Formula & Symmetry & Case & Theory & Remark & Result \\
\hline
In-Zn-O in the amorphous phase (In:Zn at. ratio 1:5) & - & O atom (bonded to 1 In and 3 Zn; 2.69 Å from the defect) at an O vacancy (charge 0; the missing O was bonded to 1 In and 3 Zn; nearest metals Zn at 1.6 Å, Zn at 2.1 Å, Zn at 2.3 Å, In at 2.6 Å and Zn at 3.3 Å) & DFT-r2SCAN & such values missed their lab check; a learned potential made the glass & ¹⁷O quadrupolar coupling constant C_Q 3.19 MHz; quadrupole asymmetry parameter η 0.52 \\
reactant complex of the gas-phase ligand exchange Ir(EtCp)(CO)2 + AlCl3 → IrCl(CO)2 + Al(EtCp)Cl2 & - & singlet state & ωB97M-V//ωB97X-D3(BJ) & not checked against measurements & enthalpy minus the summed enthalpies of the isolated reactants, all at 298 K -139.0 kJ mol⁻¹ \\
Si$_{0.5}$Ge$_{0.5}$(100)-(2×1) with the dangling bond of every dimer atom saturated by one H & - & surface Si atom (bonded to 3 Ge, and to N of the adsorbate; level with the adsorbate-free surface's top heavy atom) beside reacted NH (turned into NH2 (with H from the slab, on Si)), at a coverage of 0.82/nm² & r²SCAN+rVV10 & one random arrangement of the alloy; other products may be lower & shortest Si–Ge bond length 2.38 Å; maximum Si–Ge bond length 2.47 Å; interatomic distance of the Si-N bond (substrate to adsorbate) 1.72 Å \\
all-amorphous Al$_2$O$_3$-on-In$_3$GaZn$_2$O$_8$ stack & - & O vacancy (charge 0; 1.2 Å into the amorphous Al2O3 from the interface; nearest its centre are Al at 1.6 Å, Al at 1.7 Å and Al at 1.7 Å) in a stack & PBEsol on HSE06 geometries & atoms' shifts narrowly missed their lab check; one small model of the interface & defect-induced O 1s BE shift in the initial-state approximation (one atom, 2.8 Å from the defect center) 0.25 eV; defect-induced ΔE$_B$(O 1s) (initial state, one atom 2.9 Å from the defect center, 3rd highest of 3 distinct values there) 0.00 eV; initial-state O 1s binding-energy shift caused by the defect, mean over 2 atoms 2.9 Å from the defect's centre, the 2nd highest in value of 3 sorts there 0.12 eV; defect-induced O 1s XPS binding energy shift in the initial-state approximation for the one atom of the highest-valued of 3 types located 2.9 Å from the center of the defect 0.21 eV; defect-induced O 1s BE shift in the initial-state approximation (one atom, 3.0 Å from the defect center) -0.07 eV; defect-induced Ga 2p BE shift in the initial-state approximation (one atom, 3.1 Å from the defect center) 0.11 eV \\
elementary step Al(CH$_3$)$_3$* → Al(CH$_3$)$_2$* + CH$_3$* on Mo(321) at an Cl precoverage of 7.2 nm⁻² & - & cell cross-section 1.11 nm^2 & harmonic transition-state theory on rev-vdW-DF2 & this method missed its lab check on clean surfaces' barriers; an adsorbed state may be short-lived; the layer rearranges into a higher form than its reference, and a lower one may exist; may be too fast, as any rise to the separated fragments isn't counted & log10 k$_{fwd}$ (s⁻¹) at 200 °C 12.9; log10 k$_{fwd}$ (s⁻¹) at 300 °C 13.1; log10 k$_{fwd}$ (s⁻¹) at 400 °C 13.1 \\
InGaZnO$_4$ (IGZO) & No. 10 & manganese at the gallium position ($\mathrm{Mn_{Ga}}$), ordered Ga/Zn rows, net charge -1, S = 5/2 spin state, roughly Cs-symmetric & PBEsol on HSE06 geometries & - & spin population summed over all Ga atoms 0.03 electrons; spin population summed over all In atoms 0.02 electrons; spin population summed over all Mn atoms 4.44 electrons; spin population summed over all O atoms 0.46 electrons; spin population summed over all Zn atoms 0.05 electrons \\
beta-silicon nitride & No. 176 & carbon interstitial ($\mathrm{C_{i}}$), BTE-RTA, T = 300 K, q = -2, n$_{def}$ = 1e20 cm⁻³, carrier-phonon scattering not included & HSE06 (partly with r²SCAN force constants) + T-matrix and Boltzmann transport & the same calculation in r2SCAN missed its lab check on dopants that give free carriers; the defect's scattering is probably a little low; this method makes the pure crystal's conductivity far too high & frequency at which the cumulative κ$_L$ reaches 50% of its total 3.2 THz; phonon mean-free-path threshold below which 50% of heat conduction occurs 300 nm \\
m-hafnium oxide & - & aluminum–aluminum complex ($\mathrm{Al_{Hf}}$–$\mathrm{Al_{Hf}}$), charge -1, spin 1/2, about C1 symmetry, nucleus: O with 1 Al at 1.92 Å and 1 Hf at 2.18 Å, with the most spin & r²SCAN on HSE06 geometries & this charge is never the stable one; in a test radical the isotropic part was over 25% off the all-electron value & isotropic ¹⁷O HFCC -98.4 MHz; anisotropic part b of the ¹⁷O hyperfine interaction (A∥ = a$_{iso}$ + 2b) -106 MHz \\
self-standing CeO$_2$(111) film of 5 cationic layers derived from the bulk Fm-3m fluorite structure & - & 2 N substituted for 3 O, 1× per 51 Å² surface cell on each side & one-shot HSE06 on r²SCAN+rVV10 orbitals and geometries & not checked against measurements; one-shot gaps come out too wide in this compound; the k-mesh can miss a band edge & depth of the bulk conduction band minimum below the mean vacuum level of the two faces 1.81 eV \\
decomposition of adsorbed NH$_2$ to adsorbed NH and adsorbed H on silicon-terminated tetragonal MoSi$_2$(112) with 16.9 extra silicon atoms preadsorbed per square nanometer & - & cell cross-section 1.24 nm^2 & RPBE//rev-vdW-DF2 & the surface itself rearranges; the layer rearranges into a lower form than its reference; the layer has a lower arrangement that the search missed; counts from the reactant's rearranged layer & intrinsic activation energy of the surface step, from the adsorbed reactant 1.26 eV \\
InAl3P4 & P-43m & Sc on Al's site, an ordered alloy, in the growth that favours it most, with chemical potentials relative to the elements of -2.64 eV for Sc and -0.74 eV for Al & r²SCAN with HSE06 band edges & the defect may not keep this charge in a larger cell; not checked against measurements & defect formation energy at the valence band maximum (q = -2) 7.18 eV \\
monoclinic gallium oxide & - & lithium–hafnium complex ($\mathrm{Li_{Ga}}$–$\mathrm{Hf_{Ga}}$), most stable configuration of each charge state & DD-r²SCAN & not checked against measurements & lowest diagonal component of the elastic dipole tensor in its principal axes, for charge state -1 and a Fermi level at the valence band edge (positive if it swells the crystal) 12.0 eV; middle eigenvalue of the elastic dipole tensor, charge state -1, E$_F$ at the valence band maximum (positive for lattice expansion) 12.6 eV; P$_1$ in the -1 charge state for E$_F$ = E$_v$ (elastic dipole principal values ordered P$_1$ ≥ P$_2$ ≥ P$_3$, positive for dilatation of the crystal) 14.0 eV \\
(111) surface of germanium with every outermost atom terminated by a single hydrogen atom & - & etch step (*Ge)GeF3 + HF(g) + HF(g) → *GeH + GeF4(g) + HF(g) (HF breaking the last Ge-Ge back bond, with a second HF as the proton's relay; once the site has reacted with 2 HF), supercell cross-section 1.25 nm² & transition-state theory on r²SCAN+rVV10 & this method missed its lab check on barriers; other bonds change too; the products lie above the transition state & log10 of the rate constant in s⁻¹ for reaction from the adsorbed state at 25 °C -20.4; log10 of the rate constant in s⁻¹ for reaction from the adsorbed state at 250 °C -6.9; log10 of the rate constant in s⁻¹ for reaction from the adsorbed state at 600 °C 0.3 \\
In-Zn-O in the amorphous phase (In:Zn at. ratio 1:2) & - & O atom (bonded to 2 In and 2 Zn; 3.29 Å from the defect) at an O vacancy holding two H (charge +2; as one H on metal and a hydroxyl; the missing O was bonded to 1 In and 3 Zn; nearest metals Zn at 1.9 Å, Zn at 2.0 Å, In at 2.2 Å, Zn at 2.2 Å and Zn at 2.8 Å) & HSE06 on r²SCAN geometries & such values missed their lab check; a learned potential made the glass & ¹⁷O quadrupolar coupling constant C_Q 3.19 MHz \\
amorphous In-Zn oxide (In:Zn = 5:1) & - & O atom (bonded to 4 In; 3.85 Å from the defect) at interstitial H (charge -1; as a hydroxyl; nearest metals Zn at 2.2 Å, In at 2.4 Å, In at 2.5 Å, In at 2.7 Å and In at 3.1 Å) & DFT-r2SCAN & such values missed their lab check; a learned potential made the glass; the structure isn't a minimum in HSE06; it may ionize in a larger cell; metals trap two of the electrons, and in HSE06 such forms are almost never as stable as charge +1; includes a lasting rearrangement of the glass & ¹⁷O quadrupolar coupling constant C_Q -2.80 MHz; quadrupole asymmetry parameter η 0.71 \\
galena (PbS) & Fm-3m & K on Pb's site, with the pure elements as reservoirs & r²SCAN+rVV10 with HSE06 band edges & not checked against measurements & ΔH$_f$ (E$_F$ = E$_{VBM}$ + E$_g$/2) -1.43 eV; thermodynamically stable charge state at E$_F$ = E$_{VBM}$ + E$_g$/2 -1 e \\
ferroelectric orthorhombic (Pca2_1) ZrO$_2$(111) sandwiched between short-circuited Au(111) electrodes & - & 6 cation layers, face-centered cubic Au strained to fit the film, sharp single-domain model, P zero in cubic fluorite, layers numbered in the direction of the polarization & r²SCAN+rVV10 & not checked against measurements; the electrode is strained by up to 6.8%; an electrode reconstructed & out-of-plane polar off-centering of cations relative to anions in cation plane 1 0.13 Å; out-of-plane polar off-centering of cations relative to anions in cation plane 2 0.15 Å; out-of-plane polar off-centering of cations relative to anions in cation plane 3 0.15 Å; out-of-plane polar off-centering of cations relative to anions in cation plane 4 0.15 Å; out-of-plane polar off-centering of cations relative to anions in cation plane 5 0.15 Å; out-of-plane polar off-centering of cations relative to anions in cation plane 6 0.19 Å \\
Sn(NMe2)4 adsorbed on hydroxylated rutile SnO2(110), with 4.7 terminal OH and 4.7 bridging OH per nm² & - & coverage 0.78 per nm², intact & r²SCAN+rVV10 & at best metastable, as a reacted form is lower in r2SCAN+rVV10 & Bader net charge on the adsorbed molecule or its fragments 0.11 e; vacuum energy level shift on adsorption -0.70 eV \\
In-Ga-O in the amorphous phase (In:Ga at. ratio 2:1) & - & O atom (bonded to 2 In and 1 Ga; 3.02 Å from the defect) at an O vacancy (charge 0; the missing O was bonded to 2 In and 2 Ga; nearest metals In at 1.7 Å, Ga at 1.7 Å, In at 2.1 Å, Ga at 2.9 Å and Ga at 3.6 Å) & DFT-r2SCAN & such values missed their lab check; a learned potential made the glass; includes a lasting rearrangement of the glass & ¹⁷O quadrupolar coupling constant C_Q -3.84 MHz; quadrupole asymmetry parameter η 0.60 \\
amorphous 10:1:1 indium-gallium-zinc oxide & - & O atom (bonded to 4 In; 3.39 Å from the defect) at interstitial H (charge +1; as a hydroxyl; nearest metals In at 2.5 Å, In at 2.6 Å, In at 2.6 Å, In at 2.7 Å and In at 3.2 Å) & DFT-r2SCAN & such values missed their lab check; a learned potential made the glass & ¹⁷O quadrupolar coupling constant C_Q -2.37 MHz; quadrupole asymmetry parameter η 0.64 \\
bare GaSb(110) slab & - & etch step *GaBr + HBr(g) → *GaBr-Br + H (on 1 Sb), where Br is shared with Ga (HBr splitting its H-Br bond; once the site has reacted with 1 HBr), supercell cross-section 1.58 nm² & r²SCAN+rVV10 & the molecule first splits at other atoms; the saddle covers only a later part of the step; so low a frequency is only rough & lower limit for the imaginary reaction-coordinate frequency of the activated complex 65 cm-1 \\
gas-phase abstraction Rh(EtCp)(cod) + H → Rh(cyclo[C(CH2CH2)CHCHCHCH])(cod) + H2 & - & cod: 1,5-cyclooctadiene & ωB97M-V//ωB97X-D3(BJ) & this method missed its lab check on transition metals' reaction enthalpies & molar reaction enthalpy Δ$_r$H at T = 298 K -7.7 kJ mol⁻¹; reaction Gibbs free energy (T = 100 °C, p = 1 bar) -18.3 kJ mol⁻¹; reaction Gibbs free energy (T = 200 °C, p = 1 bar) -21.5 kJ mol⁻¹; reaction Gibbs free energy (T = 300 °C, p = 1 bar) -24.9 kJ mol⁻¹; reaction Gibbs free energy (T = 400 °C, p = 1 bar) -28.4 kJ mol⁻¹ \\
N vacancy close to the GaN(1$\bar{1}$00)/SiO$_2$ interface & - & d = 6.2 Å from interface 1 into GaN, NN: 4 Ga & HISS & one site in one model; shallow levels aren't counted & charge state with minimum formation energy at the GaN VBM 3 e; favored charge state under n-type-limit conditions, E$_F$ = E$_C$ of GaN -1 e \\
cubic Y2O3 & Ia-3 & Cl on O's site, charge -1, spin 1, about C1 symmetry, nucleus: Cl with 4 Y at 2.54 to 2.75 Å and 2 O at 2.90 Å, part of the defect, 2.66 Å from the atom with the most spin & DD-PBE0 on HSE06 geometries & - & ³⁵Cl nuclear quadrupole coupling constant e²qQ/h -4.82 MHz; spin density integrated over the atom's Voronoi cell 0.012 electrons \\